Simulation summary

With r2SCAN+rVV10, we obtain for Ag₂SiTe₂Se (Cmc2₁, orthorhombic) a number of 4d electrons per silver atom in filled states of 9.9, an Ag 4d-band center vs. VBM (occupied states) of -3.97 eV, a number of 3p electrons per silicon atom in filled states of 2.4, a number of 5s electrons per tellurium atom in filled states of 1.8, a Te 5s-band center vs. VBM (occupied states) of -11.34 eV and a number of 5p electrons per tellurium atom in filled states of 4.5.
With r2SCAN with spin–orbit coupling, we obtain for BaAlH₄I (C2/m, monoclinic) a r2SCAN gap with SOC of 3.41 eV.
Calculations on K₆TcP₄ (P6₃mc, hexagonal) with r2SCAN+rVV10 yield a technetium 4d density of states at the Fermi energy per eV per technetium atom of 1.80 and a phosphorus 3p density of states at the Fermi energy per eV per phosphorus atom of 0.54.
With hybrid DFT (HSE06), we obtain for Ca₂CrO₄ (C2, monoclinic) a calculated Eg of 2.32 eV.
With DFT (r2SCAN), we obtain for ordered TiFeNiGa₀.₅Al₀.₅ (P-4m2, tetragonal) a Fe–Ga nearest-neighbor distance of 2.53 Å, a Ni–Al nearest-neighbor distance of 2.53 Å, a Ti–Fe nearest-neighbor distance of 2.53 Å and a Ti–Ni nearest-neighbor distance of 2.53 Å.
Calculations on C₃H₃N₅O₄ (P2₁/c, monoclinic) with r2SCAN+rVV10 yield an effective mass of holes at 7° to the bc-plane normal of 4.0 m0, an effective mass of holes in the b direction of 8.1 m0 and a hole band mass in a direction inclined at 7° to [001] of 20 m0.
With r2SCAN+U+rVV10, we obtain for CuMn₅O₁₂ (C2/m, monoclinic) a total magnetic moment per atom of 0.78 Bohr magnetons per atom.
With DFT (r2SCAN), we obtain for ScAgAl (P63/mmc) a scandium 3d density of states at the Fermi energy per eV per scandium atom of 1.13, a silver 4d density of states at the Fermi energy per eV per silver atom of 0.10 and an aluminum 3p density of states at the Fermi energy per eV per aluminum atom of 0.40.
Calculations on Li₂MnI₄ (I-42m, tetragonal) with hybrid DFT (HSE06) yield a magnitude of the largest Mn magnetic moment within atomic spheres of 4.52 Bohr magnetons.
With DFT (r2SCAN), we obtain for YbPt₄Hg (F-43m, cubic) an average net Bader charge per Yb atom of 1.64 e, an average net Bader charge per Pt atom of -0.44 e and an average net Bader charge per Hg atom of 0.12 e.
Calculations on MnPO4 (C2/c) with r2SCAN+U yield an average net Bader charge per Mn atom of 1.93 e, an average net Bader charge per P atom of 3.88 e and an average net Bader charge per O atom of -1.45 e.
Calculations on Ti6Rh5Pd (Immm) with DFT (r2SCAN) yield an EFG Vzz (Pd) of 4.85 ×10²¹ V/m², an asymmetry parameter η of the Pd EFG tensor of 0.11, a Pd NQCC (absolute value) of 77.4 MHz and a position of the highest-frequency peak in the palladium NQR spectrum of 23.2 MHz.
With r2SCAN+rVV10, we obtain for C7H9FO3 (P212121) an energy above the convex hull of 240 meV/atom, a cohesive energy per atom of 4.67 eV atom⁻¹ and a density of 1.48 g/cm^3.
Calculations on C₁₀H₅ClO₃ (P-1, triclinic) with r2SCAN with spin–orbit coupling yield a SOC-induced valence-band spin splitting of 0.00 meV, a coefficient α of the SOC-induced valence-band spin splitting of 0.00 eV Å, a conduction band spin-splitting energy of 0.00 meV and a coefficient α of the linear-in-k spin splitting in the conduction band of 0.00 eV Å.
Calculations on Sr4AsP2 (I-42d) with r2SCAN+rVV10 yield an As NQCC (absolute value) of 26.3 MHz, a position of the highest-frequency peak in the arsenic NQR spectrum of 13.2 MHz, an EFG Vzz (P) of 1.67 ×10²¹ V/m² and an asymmetry parameter η of the P EFG tensor of 0.73.
Calculations on BaPd₂Ga₂ (I4/mmm, tetragonal) with DFT (r2SCAN) yield a formation energy from the elements of -0.70 eV atom⁻¹.